Simulation summary

Zr2NbPt9 (No. 123), neutral Nb on the Pt site (Nb(Pt)) (site 2 of 4), simulation box of 24 atoms by DFT-r2SCAN -> avg. 1NN radial relaxation around the defect (+ outward, − inward) 0.007 angstrom, maximum atomic displacement in the host lattice 0.068 angstrom